DFT results

compound & symmetry & method & remark & orientationally averaged effective hole mass (harmonic average) [m0] \\
\hline
CsTiSe$_2$ & C2/c, #15 & DFT (r2SCAN) & doubtful & 4.001 \\